trigonal NiY2(01-11) surface in P3m1 by DFT-r2SCAN => surface energy 1.06 J/m²
hexagonal AsLiTi in P6_3/mmc by DFT-r2SCAN => volume 15.7 Å³ per atom
Mg3Ni3Al2 in P4/mmm by RPA on RPBE's orbitals, for r2SCAN's lowest face => surface energy by the RPA 0.87 J/m²
ScRu2Sb in Fm-3m, (331) surface by r2SCAN+rVV10 => surface energy 2.39 J/m²
tetragonal ordered Ba0.5Sr0.5O in P4/mmm by r2SCAN for the defects, against the other code's G0W0 band edges => p-type doping limit above G0W0's valence-band top 0.62 eV, n-type doping limit below G0W0's conduction-band bottom 0.40 eV
tetragonal C4PaTh3 in P4/mmm by r2SCAN+rVV10 => calculated band gap 0.00 eV
trigonal Al6C9Sb2TlZr6 in P-3m1 by r2SCAN+rVV10 => density 5.99 g/cm³, energy above competing phases 67 meV/atom, cohesive energy 6.23 eV/atom, states at Fermi level 0.22 per eV per atom
tetragonal CuGa5Ti2 in P4/mmm by DFT-r2SCAN => energy of formation -0.41 eV per atom
HfNb3O6 in R-3, (10-11) surface by DFT-r2SCAN => ionization potential 4.40 eV
monoclinic AgF8YZr in C2/c by DFT-HSE06 => calculated least direct gap 6.04 eV, calculated band gap with spin-orbit coupling 5.89 eV, density 5.13 g/cm³, energy above competing phases 15 meV/atom
monoclinic F6Nb3S6Si2 in Cm by vdW-DF3-opt2 => volume 18.3 Å³ per atom
trigonal As2CaO6 in P-31m by HSEsol => net moment 0.00 μB per atom
NbGa7Sb8 in F-43m by DFT-r2SCAN => shear modulus 28 GPa, Young's modulus 72 GPa
tetragonal BeMgO2 in I-42d by DFT-r2SCAN => energy of formation -2.83 eV per atom
tetragonal Sc2SnTe in I4_1/amd, H(i) by r2SCAN+rVV10 => binding energy of one added H atom -0.38 eV, volume that one added H atom takes up 1.8 Å³, change of the cell's net moment with one H atom added 0.00 μB
rhombohedral LuN2Sc in R-3m by DFT-r2SCAN => volume 12.4 Å³ per atom